DFT results

r2SCAN+rVV10 run on amorphous SiO2 surface bearing 4.1 OH groups per nm², reaction acetone → C3H6O* (in which the surface's O-Si bond parts), 1.45 nm² cell (remark: one patch of a glass that a learned potential made; the slab has a lower form) finished: C–O separation at the saddle point for the bond that forms = 1.89 Å, O–Si separation at the saddle point for the bond that forms = 1.80 Å, d_TS(O–Si) of the bond cleaved in the reaction = 1.94 Å, lower limit of the transition-state imaginary frequency = 224 cm^-1
r2SCAN+rVV10 run on Ru (0001), bare, reaction C2F3O2* → C2F3O* + O* at a full inhibitor layer of CF3COOH (bound by CF3COOH → C2O2F3* + ½ H2; 6.3 per nm²), 1.57 nm² cell finished: d_TS(C–O) of the bond cleaved in the reaction = 1.70 Å, lower limit of the transition-state imaginary frequency = 418 cm^-1